Computed values

We ran r2SCAN on Li2MnSiS4 [Pna2_1] and found that its convex hull distance ΔE_hull is 0.0 meV per atom, its cohesion energy is 4.07 eV atom⁻¹ and its mass density is 2.32 g/cm³. When Sc3Cu2In [P4/mmm] is calculated with r2SCAN, the real part of the relative permittivity at 633 nm is 0.71 and the imaginary part of the dielectric function at 633 nm is 14. We ran r2SCAN on Ta6NiAl2 [P-62m] and found that its resistivity–mean free path product along the worst axis is 65.8 ×10⁻¹⁶ Ω m². When HfTi2PdN [P4/mmm] is calculated with r2SCAN, the interband imaginary permittivity ε″ at 3 eV is 10 and the interband imaginary permittivity ε″ at 5 eV is 9.4. We ran r2SCAN on CuCNH2S2 [P2_12_12_1] and found that its shear modulus is 17.9 GPa, its Young modulus is 45.0 GPa, its Poisson's ratio is 0.26, its mass density is 2.76 g/cm³, its inverse volume compressibility is 29.1 GPa and its elastic anisotropy (universal index) is 0.63. When ScRh3Ga2 [P-3m1] is calculated with r2SCAN, the K0 is 190 GPa. We ran r2SCAN on Rb4AgF5 [I4] and found that its mean Bader basin volume V_Bader of Rb is 25.4 Å³, its mean Bader basin volume V_Bader of Ag is 22.2 Å³ and its mean Bader basin volume V_Bader of F is 16.7 Å³. When La2MnO2Se2 [P-4m2] is calculated with r2SCAN, the convex hull distance ΔE_hull is 0.0 meV per atom, the cohesion energy is 5.84 eV atom⁻¹ and the mass density is 5.81 g/cm³. When RbCuMn2Cl8 [P-3] is calculated with r2SCAN+U+rVV10, the magnetic polarization J is 0.32 T. We ran HSE06 on Rb2AlH5 [P4/mmm] and found that its computed bandgap is 3.2 eV. When C9H9Cl2NO [P-1] is calculated with r2SCAN+rVV10, the B/G ratio is 2.44, the speed of sound (longitudinal) is 3.42 km s⁻¹, the transverse sound velocity is 1.76 km s⁻¹, the average sound speed v_avg is 1.97 km s⁻¹, the Debye temperature is 266 K and the minimum lattice thermal conductivity is 0.79 W/m·K. We ran r2SCAN shifted to the HSE06 gap on SrGeF [R-3m] and found that its ordinary refractive index at 589 nm is 3.75 and its c-axis refractive index at 589 nm is 2.92. When Ti2V3Al2 [C2/m] is calculated with r2SCAN, the resistivity–mean free path product along the worst axis is 44.7 ×10⁻¹⁶ Ω m². We ran r2SCAN on MnCrN2 [I-42d] and found that its σ_abs/V for a small spherical nanoparticle in water at λ = 400–700 nm is 15 μm²/μm³ and its σ_abs/V for a small spherical nanoparticle in water at λ = 700–1350 nm is 4.7 μm²/μm³. We ran r2SCAN on ZrTiRu [Imma] and found that its average partial charge on zirconium by Bader partitioning is 1.23 e, its average partial charge on titanium by Bader partitioning is 0.75 e and its average partial charge on ruthenium by Bader partitioning is -1.98 e. We ran HSE06 on CsSbO2 [C2/c] and found that its computed bandgap is 3.4 eV.